{"formula": "B-Nb2O5", "xc": "HSE06", "calculated minimum vertical gap between the valence and conduction bands [eV]": 4.27, "calculated band gap with SOC [eV]": 4.11, "ρ [g cm⁻³]": 5.24, "decomposition energy ΔEd (compound minus competing phases) [meV atom⁻¹]": 20, "experiment": "density = 5.29 g/cm³ (B, X-ray); Nb2O5 (amorphous): band gap = 3.4 eV; Nb2O5 (orthorhombic, Pbam): band gap = 3.5 eV"}
{"formula": "BaRh5P2(121) slab", "sg": "Immm, orthorhombic", "xc": "r²SCAN", "work function [eV]": 3.77}
{"formula": "FeB-type HfB", "xc": "r²SCAN", "ρ [g cm⁻³]": 12.17, "decomposition energy ΔEd (compound minus competing phases) [meV atom⁻¹]": 14, "atomization energy per atom [eV per atom]": 7.07, "DOS at the Fermi level [per eV per atom]": 0.37, "experiment": "density = 12.19 g/cm³ (orthorhombic, theoretical density)"}
{"formula": "P", "sg": "C2/m", "case": "(241) surface", "xc": "r²SCAN+rVV10", "surface energy σ [J/m^2]": 0.15}
{"formula": "BaMo3O10", "sg": "P2_1/c, monoclinic", "case": "Ta-on-Mo substitution", "xc": "r²SCAN, against HSE06's band edges", "position of the defect's donor level below E_CBM [eV]": 2.17, "acceptor ionization energy ΔEA from the valence band edge [eV]": 1.59, "distance of the deepest charge transition level from the closer band edge [eV]": 1.59}
{"formula": "ThPt2Zn4", "sg": "P42/mnm", "case": "(211) surface", "xc": "r²SCAN", "surface energy σ [J/m^2]": 1.28}
{"formula": "La3ScO", "sg": "Pm-3m", "xc": "r²SCAN+rVV10", "G-modulus [GPa]": 32, "E-modulus [GPa]": 82}
{"formula": "Zr8C3N2(20-1) slab", "sg": "C2/m, monoclinic", "xc": "r²SCAN+rVV10", "surface energy σ [J/m^2]": 2.02}
{"formula": "Ga4SbP3", "sg": "Amm2, orthorhombic", "xc": "r²SCAN+rVV10", "ρ [g cm⁻³]": 4.65, "decomposition energy ΔEd (compound minus competing phases) [meV atom⁻¹]": 69, "atomization energy per atom [eV per atom]": 3.56}
{"formula": "Mg8Hg7PbSi16As32", "sg": "I-4, tetragonal", "xc": "HSEsol", "ΔEf [eV per atom]": -0.22}
{"formula": "monoclinic NaNiO2", "xc": "r²SCAN+U", "G-modulus [GPa]": 80.6, "E-modulus [GPa]": 199}
{"formula": "K2ZrGe2O7", "sg": "C2/c, monoclinic", "xc": "r²SCAN", "ΔEf [eV per atom]": -2.43}